Calculations on WCl5 adsorbed on bare Ru(0001) (coverage 0.99 per nm², intact) with rev-vdW-DF2 (remark: at best metastable, as a reacted form is lower in r2SCAN+rVV10) yield a d_min(W_ads-Ru_surf) of 2.47 Å.